Q: What does DFT-r2SCAN give for K3W4O12 (P4/mmm) (element: K)?
A: The binding energy averaged over all K atoms in the crystal is 2.72 eV per atom, the average potential vs. K metal for complete K removal is 2.72 V, the volume expansion on K insertion, relative to the empty host is 7.8 % and the energy above the convex hull of competing phases for the host emptied of all potassium is 45 meV atom⁻¹.

Q: What does r2SCAN+U give for Ruddlesden-Popper K₃Mn₂F₇ (element: K)?
A: The binding energy averaged over all K atoms in the crystal is 4.33 eV per atom, the average potential vs. K metal for complete K removal is 4.33 V, the volume expansion on K insertion, relative to the empty host is 67.5 %, the energy above the convex hull of competing phases for the host emptied of all potassium is -6 meV atom⁻¹ and the voltage averaged over the extraction of all potassium is 4.33 V.